DFT-PBE run on cubic Al2Ti (Fm-3m, #225) finished: electronic DOS in a window of about ±0.2 eV centered on the Fermi energy = 0.661 states/eV per atom, mean magnitude of the group velocity on the Fermi surface = 4.078 10⁵ m/s